Calculated properties

compound; symmetry; method; shortest Cl-Zr distance [Å]; shortest Zr-Zr distance [Å]
rhombohedral Cl1 Zr1; R-3m; rev-vdW-DF2; 2.635; 3.082